compound; space group; case; theory; remark; net spin on all the Al atoms [electrons]; net spin on all the Ga atoms [electrons]; net spin on all the Hf atoms [electrons]; net spin on all the O atoms [electrons]
alpha-Al2O3; R-3c; Ga on Al's site next to Hf on Al's site, charge 0, spin 1/2, about C3 symmetry; HSE06; this charge is never the stable one; 0.02; 0.33; 0.22; 0.43